At the rev-vdW-DF2 level, the band of the torsion of CH3 bonded to N (mixed with the torsion of CH3 bonded to C; Hf-N stretch of N bonded to two C and Hf; one mode per cell) at the reacting site after the step Si-H* + Hf(NEtMe)4 → Si-Hf(NEtMe)3* + HNEtMe on H–Si(111) (one Si–H bond per surface Si) (1.2 nm² per periodic cell) (remark: the product may have lower forms) shows a harmonic frequency of 293 cm^-1.
At the GGA-PBEsol level, the band of the bend of GeH bonded to Ge and two Si (2 modes per cell) at the reacting site after the step Si-H* + HfCl4 → Si-HfCl3* + HCl on Si0.5Ge0.5(100)-(2×1), with one H on each dimer atom (1.2 nm² cell) (remark: one random arrangement of the alloy; the product may have lower forms) shows a harmonic vibrational frequency (intensity-weighted average) of 536 cm^-1.